Computed values

PBE+D3(BJ) gives trigonal Hf2 S6 Zr1 in P-3m1 (under uniaxial strain of +0.75% in the [1-100] direction) a low-frequency dielectric constant of 33.
GGA-PBEsol gives orthorhombic ordered Ge₀.₅Si₀.₅O₂ in Cmmm (+3% (001) biaxial strain) a low-frequency dielectric constant of 16.
GGA-PBE predicts that trigonal ordered Mg₀.₅Zn₀.₅O in P3m1 ((0001) in-plane biaxial strain of +1.5%, no out-of-plane cell relaxation) has a low-frequency dielectric constant of 8.
r²SCAN+D3(BJ)-ATM gives NaCl-type magnesium selenide a low-frequency dielectric constant of 16.
GGA-PBEsol gives anatase titania (relaxed from anatase) a low-frequency dielectric constant of 48. In experiments on it, the static permittivity is 31 (anatase, 298 K, at 1 MHz).
GGA-PBE gives monoclinic Hf1 N2 O1 Si1 in P2₁ (same cell size and shape as GeSiN₂O) a low-frequency dielectric constant of 8.
GGA-PBE gives trigonal Mg1 Pb2 S1 Se2 in P-3m1 (remark: doubtful) a low-frequency dielectric constant of 73.
GGA-PBEsol gives rhombohedral Al1 Ga1 O3 in R3c a low-frequency dielectric constant of 13.
PBE+D3(BJ) gives SrSnO2 in P4mm a low-frequency dielectric constant of 25.
GGA-PBEsol gives Mg4GeSiO8 in F-43m a low-frequency dielectric constant of 8.
GGA-PBE predicts that trigonal In1 N1 P1 Sc1 in P3m1 (remark: doubtful) has a low-frequency dielectric constant of 16.
GGA-PBEsol predicts that In2GaAl2P5 in R3m (+2.4% uniaxial strain along [1-100]) (remark: doubtful) has a low-frequency dielectric constant of 13.
GGA-PBE gives rhombohedral Cl1 Cu3 S3 Te1 in R3m (-1.6% (10-10) biaxial strain) (remark: doubtful) a low-frequency dielectric constant of 13.
GGA-PBEsol predicts that tetragonal Li3 Nb1 O8 in I-42m has a low-frequency dielectric constant of 12.
GGA-PBEsol predicts that trigonal potassium tellurite in P-3 (-4.5% (0001) biaxial strain) has a low-frequency dielectric constant of 7.
GGA-PBEsol gives tetragonal Ba2 O6 Ti1 Zr1 in I4/mmm (same cell size and shape as Sr₂ZrTiO₆) a low-frequency dielectric constant of 55.
GGA-PBEsol gives orthorhombic Ge1 Hf2 O8 Si1 in Cmm2 a low-frequency dielectric constant of 28.
GGA-PBE gives cubic Ba2 O6 Sn1 Ti1 in Fm-3m (+1% (001) biaxial strain) a low-frequency dielectric constant of 44.
GGA-PBE gives tetragonal C2 Pb1 Si1 in P-4m2 (remark: doubtful) a low-frequency dielectric constant of 17.
GGA-PBE gives cubic magnesium telluride in Fm-3m a low-frequency dielectric constant of 26. Experiment gives MgTe (β, wurtzite, P63mc) a static permittivity of 6.1.
PBE+D3(BJ) gives orthorhombic Be1 Se1 Te1 Zn1 in Pmm2 (+3.6% (100) biaxial strain) (remark: doubtful) a low-frequency dielectric constant of 15.
r2SCAN meta-GGA gives zinc-blende AlP in F-43m a low-frequency dielectric constant of 9. As measured, AlP (F-43m) has a static permittivity of 9.8 (300 K).
GGA-PBE predicts that zircon-type yttrium arsenate (under uniaxial strain of +1.6% in the [100] direction, other dimensions fixed) has a low-frequency dielectric constant of 11.
r2SCAN meta-GGA gives tetragonal Al2 As3 Ga2 P1 in P-4m2 (+1% (001) biaxial strain) a low-frequency dielectric constant of 12.
GGA-PBEsol predicts that K2GeF6 in P-3m1 (+1% uniaxial strain along [0001]) has a low-frequency dielectric constant of 8.
GGA-PBE gives tetragonal ordered AlSb₀.₅As₀.₅ in P-4m2 (remark: doubtful) a low-frequency dielectric constant of 13.
GGA-PBEsol gives tetragonal O6 Sn1 Sr2 Ti1 in I4/m a low-frequency dielectric constant of 31.
GGA-PBE gives cubic cadmium thioaluminate in Fd-3m (same cell size and shape as CdAl₂Se₄) a low-frequency dielectric constant of 18.
GGA-PBE gives orthorhombic ordered Cd₀.₈Zn₀.₂S in Imm2 (remark: doubtful) a low-frequency dielectric constant of 10.
GGA-PBEsol gives rhombohedral Mg6 S1 Se5 in R3 a low-frequency dielectric constant of 7.
GGA-PBE gives zincblende cadmium sulphide in F-43m (pressure: 2 GPa) (remark: doubtful) a low-frequency dielectric constant of 10. Measurements on CdS (P63mc) at ambient pressure find a static permittivity of 9.3.
PBE+D3(BJ) predicts that SbSBr in Pnma (+0.75% biaxial strain in the (001) plane) has a low-frequency dielectric constant of 54.